interstitially incorporated Mn in amorphous HfSiO₄, q = +2, mean over supercells
functional: r2SCAN
remark: a learned potential made the glass
Mn Bader charge, transition-state configuration of migration: 1.53 e
total magnetic moment at the transition state of migration: 5 μB
distance between Mn and the closest neighboring atom in the activated state of migration: 1.95 angstrom
strain energy of the glass at the transition state of migration: 2.11 eV